Computed values

| crystal | symmetry | system | theory | remark | result |
|---|---|---|---|---|---|
| tetragonal titanium aluminum carbide (TiAlC2) | P4/mmm, No. 123 | - | WC | - | electronic density of states near the Fermi level (within about 0.2 eV) 0.520 states/eV per atom; average electron speed at the Fermi level 4.266 10⁵ m/s |
| orthorhombic Ag3In intermetallic | Cmmm, No. 65 | - | DFT-LDA | - | electronic density of states near the Fermi level (within about 0.2 eV) 0.270 states/eV per atom |
| InAlO2 | R-3m | - | r2SCAN meta-GGA | - | electronic density of states near the Fermi level (within about 0.2 eV) 0.097 states/eV per atom |
| orthorhombic ruthenium niobium oxide (RuNbO4) | Cmmm, No. 65 | +1.6% uniaxial deformation along [100] | AM05 | - | electronic density of states near the Fermi level (within about 0.2 eV) 0.577 states/eV per atom; spin polarization near the Fermi level -37.60 %; maximum spin magnetic moment on a single atom 0.765 Bohr magnetons |
| SnMoTe4 | P3m1 | - | rev-vdW-DF2 | - | electronic density of states near the Fermi level (within about 0.2 eV) 0.637 states/eV per atom |
| trigonal ZrMoCN | P-3m1, No. 164 | - | DFT (PBE) | - | electronic density of states near the Fermi level (within about 0.2 eV) 0.576 states/eV per atom |
| monoclinic PtNi3Al4 intermetallic | Pm, No. 6 | - | DFT (PBEsol) | - | electronic density of states near the Fermi level (within about 0.2 eV) 0.350 states/eV per atom |
| Ge2Ga2Te5 | P-3m1 | -2% biaxial strain in the (0001) plane | rev-vdW-DF2 | doubtful | electronic density of states near the Fermi level (within about 0.2 eV) 0.419 states/eV per atom; energy difference ΔE with respect to the unstrained lattice 5.690 meV per atom |